DFT results

Task: estimate the HSE06 result for KMgBiCl6 (P312) (at 3 GPa).
Answer: lattice parameter a 6.716 Å, unit-cell parameter c 6.170 Å, mass per unit volume 3.342 g/cm3, average distance from each atom to its closest neighbor 2.553 Å and K-site bond length averaged over the 6 nearest neighbours 2.979 Å

Q: What does PBEsol give for Na2BeGeSb2 (P3m1)?
A: The theoretical band gap is 0.63 eV.

Q: What does HSE06 give for CdMg5Se6 (P3m1)?
A: The theoretical lowest direct band-gap energy E_dir is 2.719 eV, the Hill-averaged shear modulus G_H is 17.46 GPa, the Young's modulus (Voigt–Reuss–Hill average) is 46.89 GPa, the C11 is 78.31 GPa, the C12 is 37.90 GPa and the C13 is 32.76 GPa.

Task: estimate the PBEsol result for Mg2Hg2SSe3 (R3m) (-1.5% uniaxial strain along [1-100]).
Answer: energy difference ΔE with respect to the unstrained lattice 0.771 meV per atom and uniaxial normal stress (compression negative) -0.589 GPa

Q: What does HSE06 give for Gd3S2F4 (I4/mmm) (+3% uniaxial strain along [001], other dimensions held)?
A: The DOS within ~0.2 eV of E_F is 0.155 states/eV per atom, the spin polarisation of the electronic states near the Fermi level is 52.65 %, the max. atomic spin moment m_s is 7.037 μB, the energy difference ΔE with respect to the unstrained lattice is 6.029 meV per atom and the uniaxial normal stress (compression negative) is 3.607 GPa.

Task: estimate the optPBE-vdW result for PbZnSe2 (I-42d).
Answer: electron effective mass m* 0.44 m₀

Task: estimate the r2SCAN result for Au2ZnSiS3Se (Cm).
Answer: mass per unit volume 6.125 g/cm3, average distance from each atom to its closest neighbor 2.234 Å, lattice parameter a 8.353 Å, b-axis length 7.477 Å, unit-cell parameter c 6.982 Å and conventional-cell β 124.5 deg

Task: estimate the r2SCAN result for Sr7In3O2 (Cmmm).
Answer: largest In–ligand distance in the first coordination shell 3.806 Å